RPBE gives diffusion of the pair of substitutional Mn and a vacancy on Si sites along the coincidence interface of tetragonal MoSi2(110) with Ti-terminated TiN(111) (4:9 surface unit cells, twist angle 0.1°, in-plane strain in TiN of 0.9% and 0.6%) (remark: the same calculation in r2SCAN missed its lab check; an idealized interface) an E_seg relative to the same defect in bulk MoSi2 (negative = bound) of -1.29 eV.
RPBE gives diffusion of the pair of substitutional Ti and a vacancy on Si sites along the (211) twin boundary in C11b MoSi2 (remark: not checked against measurements) an E_seg relative to the same defect in bulk MoSi2 (negative = bound) of -1.92 eV.